First-principles data

At the MACE-MPA-0 (machine-learned potential) level, ReNaO4 (space group I41/amd, no. 141) shows a formation energy from the elements of -1.95 eV atom⁻¹. Experimentally, ReNaO4 (I41/a) has a formation enthalpy of -1.803 eV/atom (298 K). According to PBEsol, CuCoRhMo (space group F-43m, no. 216) (remark: not the ground state) has a highest spin moment of any atom of 0.792 μB. At the LDA level, Hf2Si (space group P-62m, no. 189) shows a formation energy from the elements of -0.72 eV atom⁻¹. Experiment gives Hf2Si (I4/mcm) a formation enthalpy of -190 kJ/mol (298 K). At the EAM (force field) level, Ni5Co (space group P-62m, no. 189) (+2% biaxial strain parallel to (0001)) shows a volume of 11.3 Å3/atom. At the r2SCAN+rVV10 level, Ga2Mn2Se5 (space group P-3m1, no. 164) (remark: not the ground state) shows a lowest zone-center optical phonon frequency (negative if imaginary) of 31.31 1/cm. According to PBEsol, HgAuS (space group Cmcm, no. 63) has a volume of 24.3 Å3/atom. At the PBEsol level, UAg2F8 (space group I4/mmm, no. 139) shows a compression modulus of 34 GPa. At the r2SCAN level, CrRbS2O8 (space group P-3, no. 147) (remark: doubtful) shows a direction-averaged hole mass m_h (harmonic mean) of 7.812 m0. At the PET-OMat-S (machine-learned potential) level, Al8IrCu3 (space group Pm-3m, no. 221) shows a compression modulus of 102 GPa. According to PBEsol, CsPCl6 (space group F-43m, no. 216) has a VRH shear modulus G of 1.95 GPa, an E_VRH of 5.24 GPa, a C11 of 6.95 GPa, a C12 of 4.75 GPa and a C44 of 2.87 GPa. According to PBEsol, Hf3GeO8 (space group Cmmm) has a volume of 10.3 Å3/atom. At the PBEsol level, Zn7MgS8 (space group I-42m, no. 121) shows a direction-averaged hole mass m_h (harmonic mean) of 0.390 m0.